{"compound": "Bi2S3", "system": "sheet, +3.6% biaxial strain in its plane", "method": "SevenNet-0 (machine-learned potential)", "wavenumber of the lowest-lying optical phonon at the Brillouin zone centre (negative if imaginary) [1/cm]": 26.67}